Crystal & Space group & System & Functional & Remark & Result & lab value \\
\hline
Rh$_3$Sn$_4$(10$\bar{1}$1) surface & R$\bar{3}$m & film thickness 10.5 Å & PBEsol & - & work function 4.30 eV & - \\
AlAs(110) surface & - & film thickness 12.1 Å & PBEsol+SOC & - & electron affinity 4.37 eV & AlAs (F-43m): electron affinity 3.5 eV (300 K) \\
GaIn$_2$Mg$_6$ & P$\bar{6}$2m & - & PET-OMat-S (machine-learned potential) & - & shear modulus (Hill average) 18.43 GPa; Young's modulus (Hill average) 48.28 GPa; elastic constant C11 75.31 GPa; elastic constant C12 33.64 GPa; elastic constant C13 26.04 GPa; elastic constant C33 62.60 GPa & - \\
CdMgS$_2$ & P3m1 & Mn dopant on a Cd site (MnCd) (site 2 of 3), 1 out of 9 & PBEsol & - & net spin moment of the cell 5 μB; largest spin moment on one atom 4.141 μB & - \\
GeMg$_2$(10$\bar{1}$0) surface & P$\bar{6}$2m & film thickness 6.2 Å & HSE06 & doubtful & density of states within about 0.2 eV of the Fermi level 0.483 states/eV per atom & - \\
MnRbSe$_2$(100) surface & I$\bar{4}$m2 & film thickness 7.9 Å & vdW-DF-cx & doubtful: it includes the strain energy of another functional's geometry & surface energy 0.48 J/m² & - \\
As$_3$HSr$_5$ & P6$_3$/mcm & P dopant on an As site (PAs), 1 out of 12 & HSE06 & doubtful: it includes the strain energy of another functional's geometry & substitution energy 0.28 eV & - \\
Al$_3$MnV$_{12}$ & Pmmm & neutral vanadium monovacancy (v$_\text{V}$) (site 1 of 5), cell size N$_{atoms}$ = 32 & r2SCAN+rVV10 & - & density of states within about 0.4 eV of the Fermi level 1.123 states/eV per atom & - \\
BaLaF5 & C2/c & K substituting for Ba, 1 in 6 & HSE06 & doubtful: it includes the strain energy of another functional's geometry & substitution energy 8.15 eV & - \\
Ti3WRu2 & P4/mmm & (110) surface, 8.7 Å film & r²SCAN & - & density of states within about 0.2 eV of the Fermi level 0.962 states/eV per atom & - \\
ZnTiO3 & Cmc21 & - & HSE06 & - & volume 10.5 Å³ per atom & - \\
Sr3Mg4Y & P4/mmm & neutral Mg-on-Sr antisite (next to 8 Mg, 5 Sr and 1 Y), 32-atom cell, from the pure elements & PET-OMat-S (machine-learned potential) & - & defect formation energy 0.33 eV & - \\
Cr$_2$W & - & (001) slab, film thickness ~13 Å & LDA & - & net moment 0.34 μB per atom & - \\
As$_3$GaIn$_3$Sb & R3m & Ge dopant on a Ga site (GeGa), 1 out of 4 & PBEsol & doubtful & substitution energy 0.83 eV & - \\
FrCuO & Cmcm & (100) surface, 9.1 Å film & MS0 & doubtful: it includes the strain energy of another functional's geometry & surface energy 0.22 J/m² & - \\
F$_2$O$_4$Pb$_2$Se(110) surface & C2/c & film thickness 8.7 Å & HISS & - & ionization potential 7.40 eV & - \\
GaHf$_4$N$_2$Sn(11$\bar{2}$0) surface & P$\bar{6}$m2 & film thickness 4.8 Å & HSE06 & doubtful: it includes the strain energy of another functional's geometry & surface energy 1.76 J/m² & - \\
NaScIn$_{2}$Cl$_{6}$ (sodium scandium indium chloride) & R3, no. 146 & neutral scandium antisite on the indium site (ScIn) (site 1 of 2), 30 atoms per supercell & PBEsol & doubtful: the cells may be in different spin or electronic states, so their differences needn't come from the stated change & net spin moment of the cell 0.158 μB; largest spin moment on one atom 0.263 μB & - \\
GeMgO$_6$Sc$_2$ & R3 & neutral Mg on the Sc site (MgSc) (site 1 of 2), 40-atom supercell, referenced to the pure elements & MS2 & doubtful: it includes the strain energy of another functional's geometry & defect formation energy 4.77 eV & - \\
AsBa$_2$MgSb & - & (100) slab, about 10 Å thick, orientation given in the ordered crystal's axes, with calcium in place of the outermost barium & r²SCAN & - & electron affinity 2.66 eV & - \\
NaNdTiO4 & P4/nmm & Cl substituting for O (4-fold site), 6.25% Cl & PBEsol & - & lattice constant c 12.38 Å; mean distance from the doped site to its 2 nearest neighbours 2.364 Å; change in volume per atom 7.169 % & - \\
RhSiTi(100) surface & Pnma & film thickness 12.4 Å & r2SCAN+SOC & - & work function 3.37 eV & - \\
AlBaInPd$_2$ & P4/nmm & - & PBEsol & - & volume 22.1 Å³ per atom & - \\
Sc$_4$SiZn$_3$(10$\bar{1}$0) surface & R$\bar{3}$m & film thickness 4.0 Å & HSE06 & - & density of states within about 0.2 eV of the Fermi level 0.600 states/eV per atom & - \\